CuPaSn2S5 in Cmc2_1 by r²SCAN+rVV10 -> hole DOS mass m_dh 0.75 m_0, 300 K effective density of valence-band states N_V 1.6e+19 cm^-3, splitting of the top two valence bands 0.23 eV
CrGeS3 in P2_1/m by r²SCAN+rVV10 -> hole DOS mass m_dh 1.8 m_0, 300 K effective density of valence-band states N_V 6.2e+19 cm^-3, energy separation to the next valence band of the same spin 0.05 eV
AuSbSe in Pca2_1 by r²SCAN+rVV10 -> hole DOS mass m_dh 1.9 m_0, 300 K effective density of valence-band states N_V 6.4e+19 cm^-3, splitting of the top two valence bands 0.31 eV
Cm(NO3)(OH)2 in P2_1 by r²SCAN+rVV10 -> hole DOS mass m_dh 14 m_0, 300 K effective density of valence-band states N_V 1.3e+21 cm^-3, energy separation to the next valence band of the same spin 0.09 eV
HoYNBr3 in C2/m by r²SCAN+rVV10 -> hole DOS mass m_dh 8.0 m_0, 300 K effective density of valence-band states N_V 5.6e+20 cm^-3, splitting of the top two valence bands 0.31 eV
MnTa2S6 in P-1 by r²SCAN+rVV10 -> hole DOS mass m_dh 3.4 m_0, 300 K effective density of valence-band states N_V 1.6e+20 cm^-3, energy separation to the next valence band of the same spin 0.19 eV
MnPS3 in C2/m by r²SCAN+rVV10 -> hole DOS mass m_dh 4.5 m_0, 300 K effective density of valence-band states N_V 2.4e+20 cm^-3, energy separation to the next valence band of the same spin 0.12 eV
DyUSe4 in C2/m by r²SCAN+rVV10 -> hole DOS mass m_dh 1.9 m_0, 300 K effective density of valence-band states N_V 6.5e+19 cm^-3, energy separation to the next valence band of the same spin 0.08 eV
C6H16Ag2Br4N2 in P2_1/c by r²SCAN+rVV10 -> hole DOS mass m_dh 6.3 m_0, 300 K effective density of valence-band states N_V 4e+20 cm^-3, splitting of the top two valence bands 0.00 eV
NdBi3O4Br4 in Amm2 by r²SCAN+rVV10 -> hole DOS mass m_dh 4.0 m_0, 300 K effective density of valence-band states N_V 2e+20 cm^-3, splitting of the top two valence bands 0.08 eV
TlTeF5 in Pnma by r²SCAN+rVV10 -> hole DOS mass m_dh 2.7 m_0, 300 K effective density of valence-band states N_V 1.1e+20 cm^-3, splitting of the top two valence bands 0.00 eV
Ac2SnBr8 in C2/m by r²SCAN+rVV10 -> hole DOS mass m_dh 11 m_0, 300 K effective density of valence-band states N_V 8.5e+20 cm^-3, splitting of the top two valence bands 0.84 eV
Sn3(BF4)F5 in P2_1/c by r²SCAN+rVV10 -> hole DOS mass m_dh 7.9 m_0, 300 K effective density of valence-band states N_V 5.6e+20 cm^-3, splitting of the top two valence bands 0.00 eV
IO3 in P-1 by r²SCAN+rVV10 -> hole DOS mass m_dh 8.7 m_0, 300 K effective density of valence-band states N_V 6.4e+20 cm^-3, splitting of the top two valence bands 0.01 eV
Ga2S3 in Cmc2_1 by r²SCAN+rVV10 -> hole DOS mass m_dh 3.6 m_0, 300 K effective density of valence-band states N_V 1.7e+20 cm^-3, splitting of the top two valence bands 0.03 eV
MgSc2Br6 in C2/m by r²SCAN+rVV10 -> hole DOS mass m_dh 2.9 m_0, 300 K effective density of valence-band states N_V 1.2e+20 cm^-3, energy separation to the next valence band of the same spin 0.09 eV
VS2Br2 in P-1 by r²SCAN+rVV10 -> hole DOS mass m_dh 5.8 m_0, 300 K effective density of valence-band states N_V 3.5e+20 cm^-3, energy separation to the next valence band of the same spin 0.22 eV
Nb2SiS10 in P21212 by r²SCAN+rVV10 -> hole DOS mass m_dh 5.0 m_0, 300 K effective density of valence-band states N_V 2.8e+20 cm^-3, energy separation to the next valence band of the same spin 0.03 eV
HgC4N2H4Br2 in C2/m by r²SCAN+rVV10 -> hole DOS mass m_dh 3.1 m_0, 300 K effective density of valence-band states N_V 1.4e+20 cm^-3, splitting of the top two valence bands 0.25 eV
BiI2Br in C2/m by r²SCAN+rVV10 -> hole DOS mass m_dh 1.7 m_0, 300 K effective density of valence-band states N_V 5.5e+19 cm^-3, splitting of the top two valence bands 0.11 eV
Ge3AsP2 in C2/m by r²SCAN+rVV10 -> hole DOS mass m_dh 1.1 m_0, 300 K effective density of valence-band states N_V 3e+19 cm^-3, splitting of the top two valence bands 0.33 eV
ScPaI6 in C2/m by r²SCAN+rVV10 -> hole DOS mass m_dh 6.2 m_0, 300 K effective density of valence-band states N_V 3.9e+20 cm^-3, energy separation to the next valence band of the same spin 0.29 eV
ZrTiS6 in Pm by r²SCAN+rVV10 -> hole DOS mass m_dh 1.7 m_0, 300 K effective density of valence-band states N_V 5.7e+19 cm^-3, splitting of the top two valence bands 0.05 eV
BiAsN in Cm by r²SCAN+rVV10 -> hole DOS mass m_dh 2.7 m_0, 300 K effective density of valence-band states N_V 1.1e+20 cm^-3, splitting of the top two valence bands 0.66 eV
Mn4SiO4(TeO3)Br2 in P21/m by r²SCAN+U+rVV10 -> hole DOS mass m_dh 11 m_0, 300 K effective density of valence-band states N_V 9e+20 cm^-3, energy separation to the next valence band of the same spin 0.00 eV
SiNF in Pmn2_1 by r²SCAN+rVV10 -> hole DOS mass m_dh 2.3 m_0, 300 K effective density of valence-band states N_V 9e+19 cm^-3, splitting of the top two valence bands 2.17 eV
SrMo2O5(SeO3)2 in P-1 by r²SCAN+rVV10 -> hole DOS mass m_dh 5.0 m_0, 300 K effective density of valence-band states N_V 2.8e+20 cm^-3, splitting of the top two valence bands 0.19 eV
SnP2O6 in Pbca by r²SCAN+rVV10 -> hole DOS mass m_dh 4.9 m_0, 300 K effective density of valence-band states N_V 2.7e+20 cm^-3, splitting of the top two valence bands 0.00 eV
CdSb2Se4 in C2/m by r²SCAN+rVV10 -> hole DOS mass m_dh 1.0 m_0, 300 K effective density of valence-band states N_V 2.5e+19 cm^-3, splitting of the top two valence bands 0.27 eV
ZnVCl4 in P2/m by r²SCAN+U+rVV10 -> hole DOS mass m_dh 17 m_0, 300 K effective density of valence-band states N_V 1.8e+21 cm^-3, energy separation to the next valence band of the same spin 0.01 eV
AgVO3·H2O in Pnma by r²SCAN+rVV10 -> hole DOS mass m_dh 18 m_0, 300 K effective density of valence-band states N_V 1.8e+21 cm^-3, splitting of the top two valence bands 0.00 eV
NaBr7 in P-1 by r²SCAN+rVV10 -> hole DOS mass m_dh 2.0 m_0, 300 K effective density of valence-band states N_V 7.2e+19 cm^-3, splitting of the top two valence bands 0.06 eV